DD-PBE0 on HSE06 geometries gives Ti substituting for Hf paired with a vacant O site (TiHf–VO) in ferroelectric orthorhombic hafnium oxide (charge -1, spin 1/2, on the O site with 4 Hf at a mean 2.18 Å, about C1 symmetry, nucleus: O with 2 Hf at 2.00 to 2.07 Å and 1 Ti at 2.13 Å, 2.13 Å from the atom with the most spin) (remark: the electron may be partly the host's own) an isotropic ¹⁷O hyperfine constant A_iso of 0.38 MHz, an anisotropic ¹⁷O hyperfine coupling constant b (A∥ = a + 2b) of -2.50 MHz, a ¹⁷O quadrupole coupling constant of 1.78 MHz and a Voronoi spin population of the atom of 0.024 electrons.
DD-PBE0 on HSE06 geometries gives C on O's site next to Ca on Al's site in alpha-Al2O3 [R-3c] (charge -1, spin 1, about C1 symmetry, nucleus: O with 3 Al at 1.81 to 1.98 Å and 1 Ca at 2.27 Å, 2.71 Å from the atom with the most spin) an isotropic ¹⁷O hyperfine constant A_iso of -12.9 MHz, an anisotropic ¹⁷O hyperfine coupling constant b (A∥ = a + 2b) of -4.13 MHz, a ¹⁷O quadrupole coupling constant of 3.19 MHz and a Voronoi spin population of the atom of 0.047 electrons.